First-principles data

Compound & Theory & Singlet–triplet splitting of the attacking species [kJ/mol] \\
\hline
the insertion of B(OH) into H3C-SiH3 & CCSD(T) (PySCF, basis: cc-pV(T+d)Z) & 294.68 \\
GeH(NH$_2$) insertion into H$_3$C-SiH$_3$ & MP2 (PySCF, basis: jun-cc-pV(Q+d)Z) & 193.05 \\
the insertion of GaBr into H3Si-SiH3 & CCSD(T) (Psi4, basis: cc-pV(T+d)Z) & 330.84 \\